Computed values

compound  space group  system  functional  remark  result
Sc2Zn2Sn  #12  -  r²SCAN  -  average DOS within approximately ±0.4 eV of the Fermi level 0.671 states/eV per atom
Ti3TaAl2N2  #156  C at the N position (next to 3 Ta and 3 Ti), substituted fraction x = 1/8  r²SCAN  -  average DOS within approximately ±0.4 eV of the Fermi level 0.391 states/eV per atom
W2MoSiC4  #156  N at the C position (next to 3 Mo and 1 W), substituted fraction x = 1/16  PBEsol  -  average DOS within approximately ±0.4 eV of the Fermi level 0.467 states/eV per atom
Ba2Pd3In  #166  neutral N interstitial defect, 24-atom supercell  r2SCAN+SOC  -  average DOS within approximately ±0.4 eV of the Fermi level 0.457 states/eV per atom
NbSe2  #194  As at the Nb position (site 1 of 2), substituted fraction x = 1/12  r²SCAN  -  average DOS within approximately ±0.4 eV of the Fermi level 0.594 states/eV per atom
Ba2SrGa  #123  K at the Ba position, substituted fraction x = 1/16  PBEsol  -  average DOS within approximately ±0.4 eV of the Fermi level 1.027 states/eV per atom
TiAg3Zn12  #123  Au at the Ag position (site 1 of 2), substituted fraction x = 1/6  r²SCAN  -  average DOS within approximately ±0.4 eV of the Fermi level 0.286 states/eV per atom
Ta6S11Br  #143  pair in the far arrangement  LDA  -  average DOS within approximately ±0.4 eV of the Fermi level 0.533 states/eV per atom
La2CoPdC  #123  Cd at the Pd position, substituted fraction x = 1/6  LDA  -  average DOS within approximately ±0.4 eV of the Fermi level 0.593 states/eV per atom
Hf2TaNb3C6  P-3m1  neutral Nb vacancy (site 2 of 2), 48-atom cell  HSE06  -  average DOS within approximately ±0.4 eV of the Fermi level 0.226 states/eV per atom
Ta2V2CrRh  Pm  -  HSE06  -  average DOS within approximately ±0.4 eV of the Fermi level 0.452 states/eV per atom; E_mix (ref. V4CrRh and Ta4CrRh, both Cmmm) 36.39 meV per atom
HgSb2  #164  Bi at the Sb position, x_Bi = 16.7%  HSE06  -  average DOS within approximately ±0.4 eV of the Fermi level 0.297 states/eV per atom
MgYSn2  #123  neutral Sn antisite on the Y site, 32-atom supercell  r2SCAN+SOC  -  average DOS within approximately ±0.4 eV of the Fermi level 0.436 states/eV per atom
Sr5PtAg2  #15  Cd at the Ag position, x_Cd = 25%  r²SCAN  -  average DOS within approximately ±0.4 eV of the Fermi level 0.612 states/eV per atom
IrCo5Al6  #65  -  HSE06  -  average DOS within approximately ±0.4 eV of the Fermi level 0.264 states/eV per atom
NbWCo4  #164  neutral H interstitial defect, 36-atom supercell  r²SCAN  -  average DOS within approximately ±0.4 eV of the Fermi level 1.350 states/eV per atom
MnFeNi6  #123  neutral Ni-site vacancy (next to 4 Mn and 8 Ni), 32-atom supercell  r²SCAN  -  average DOS within approximately ±0.4 eV of the Fermi level 0.538 states/eV per atom; spin polarization ratio near the Fermi energy -42.46 %; total spin moment per cell 41.78 μB; largest on-site spin moment 3.665 μB
Ir4Cu  #87  Ag at the Ir position, x_Ag = 25%  PBEsol+SOC  -  average DOS within approximately ±0.4 eV of the Fermi level 1.004 states/eV per atom
EuZn2Sb2  #164  In at the Zn position, at a (0001) biaxial strain of -2% (ordered structure's axes), site fraction 1/12  PBEsol  doubtful  average DOS within approximately ±0.4 eV of the Fermi level 0.942 states/eV per atom
TiAuIn2  P4/mmm  Pb substituting for In, 1 in 16  PBEsol  -  average DOS within approximately ±0.4 eV of the Fermi level 0.535 states/eV per atom
RuCoAl2  #123  -  r2SCAN+rVV10  -  average DOS within approximately ±0.4 eV of the Fermi level 0.597 states/eV per atom
Ti4Al3  Cmmm  -  r2SCAN+rVV10  -  average DOS within approximately ±0.4 eV of the Fermi level 0.618 states/eV per atom
Ti3Sn  #221  -  optPBE-vdW  -  average DOS within approximately ±0.4 eV of the Fermi level 1.539 states/eV per atom
Ni3Au4  #139  -  PBEsol  -  average DOS within approximately ±0.4 eV of the Fermi level 1.160 states/eV per atom; spin polarization ratio near the Fermi energy -26.59 %; largest on-site spin moment 0.504 μB
Pt2AuCu5  #139  -  r²SCAN  -  average DOS within approximately ±0.4 eV of the Fermi level 0.388 states/eV per atom
Co3NiSi8  #123  -  HSE12  -  average DOS within approximately ±0.4 eV of the Fermi level 0.198 states/eV per atom
CaLaGeSn  #5  -  HSE06  -  average DOS within approximately ±0.4 eV of the Fermi level 0.483 states/eV per atom
WPt2  Immm  -  SCAN+rVV10  -  average DOS within approximately ±0.4 eV of the Fermi level 0.468 states/eV per atom
Th3P4-type La3Se4  -  Br at the Se position, substituted fraction x = 1/16  HSE06  -  average DOS within approximately ±0.4 eV of the Fermi level 0.515 states/eV per atom
Ti5Ni4P4  #2  Co at the Ni position, substituted fraction x = 1/8  HSE06  -  average DOS within approximately ±0.4 eV of the Fermi level 0.472 states/eV per atom
Ti5Mo  Cmmm  -  LDA  -  average DOS within approximately ±0.4 eV of the Fermi level 1.428 states/eV per atom
Sc5Au4In  #123  neutral Sc antisite on the In site, 40-atom supercell  r²SCAN  -  average DOS within approximately ±0.4 eV of the Fermi level 0.812 states/eV per atom